First-principles data

| Formula | Case | Functional | Remark | Transition-state destabilization relative to the clean surface, both energies referenced to the gas (positive = less stable) [eV] |
|---|---|---|---|---|
| RhCl3* dissociation to RhCl2* + Cl* on CO/Rh(111) with 9.9 CO species/nm² | 1.01 nm² cell | rev-vdW-DF2 | this method missed its lab check on clean surfaces' barriers; the clean surface's value is doubtful | 3.18 |